Simulation summary

r2SCAN with HSE06 band edges gives Al on In's site in Cu2InAlSe4 (I-4) (in the growth that favours it most) a formation energy with Fermi level at valence band top (charge 0) of 0.04 eV.

r²SCAN gives the (100) surface of alpha-TeO2 (P41212) (ending in Te over O) a tensile surface stress averaged over directions of 0.4 N/m.

HSE06 gives interstitial vanadium diffusion in AlAs (q = +2, unpaired electrons: 3) a migration barrier (in all three dimensions) of 1.80 eV.

r²SCAN gives the point defect $\mathrm{V_{Zn}}^{0}$ in Zn$_{4}$Se$_{3}$S (P$\bar{4}$3m) (Zn-rich) a unrelaxed formation energy of 4.05 eV.

r²SCAN gives the In$_{6}$PtSr (100) surface (P4/mmm) (terminated by Sr (out of SrPtIn$_{2}$) over 4 In) a work function of 2.25 eV.

r2SCAN with HSE06 band edges gives the point defect $\mathrm{Ba_{La}}$ in La$_{2}$BaO$_{4}$ (Fd$\bar{3}$m) (remark: further charges may be stable) a zero phonon line (electron capture at charge 0) of 4.01 eV, a relaxation energy (electron capture at charge 0) of 0.88 eV, a mean phonon energy (electron capture at charge 0) of 38 meV, a lower bound on the Huang Rhys factor (electron capture at charge 0) of 23.0, a classical barrier to nonradiative capture (electron capture at charge 0) of 2.76 eV and an emission peak if radiative (electron capture at charge 0) of 3.12 eV.

r2SCAN with HSE06 band edges gives the point defect $\mathrm{Li_{Sr}}$ in Ga$_{6}$Sr$_{5}$O$_{14}$ (P2$_{1}$/c) (site 4e at 0.16 0.09 0.47) (remark: further charges may be stable) an emission width at 300 K (electron capture at charge 0) of 0.69 eV.

r2SCAN with HSE06 band edges predicts that the point defect $\mathrm{V_{N}}$ in Mg$_{3}$CaGeN$_{4}$ (Cm) (site 2a at 0.73 0 0.33) (remark: further charges may be stable) has a transition level above valence band (+3/+2) of 0.05 eV, a transition level below conduction band (+3/+2) of 2.27 eV, a transition level above valence band (+2/+1) of 0.33 eV, a transition level below conduction band (+2/+1) of 2.00 eV, a transition level above valence band (+1/0) of 2.30 eV and a transition level below conduction band (+1/0) of 0.02 eV.

r²SCAN predicts that the TiNiSi-type SnPdLa (101) surface (terminated by La over SnPdLa) has a tensile surface stress averaged over directions of 0.6 N/m.

r2SCAN+rVV10 with HSE06 band edges predicts that As on In's site in In2AlAs3 (I-4m2) has a unpaired electrons (charge +2) of 0.00, a unpaired electrons (charge +1) of 1 and a unpaired electrons (charge 0) of 0.00.

r2SCAN with HSE06 band edges gives Ca vacancy in Ca2SiB2O7 (P-421m) (in the growth that favours it most) a formation energy with Fermi level at valence band top (charge +2) of 2.21 eV, a formation energy with Fermi level at valence band top (charge -1) of 5.21 eV and a formation energy with Fermi level at valence band top (charge -2) of 8.09 eV.

r²SCAN predicts that the Zr$_{2}$HfC$_{3}$ (10$\bar{1}$) surface (C2/m) (terminated by Zr2HfC3 over Zr2HfC3) has an outer atoms move out from slab middle (C) of -0.02 Å, an outer atoms move out from slab middle (Zr) of -0.07 Å and an outer atoms move out from slab middle (Hf) of -0.11 Å.